DFT results

crystal & symmetry & functional & remark & E_mix (ref. RbKS3 and RbNaS3, both Cmc21) [meV/atom] \\
\hline
Rb2KNaS6 & Cm, No. 8 & revTPSS & doubtful: the cell and its end members may not have kept one structure & 13.31 \\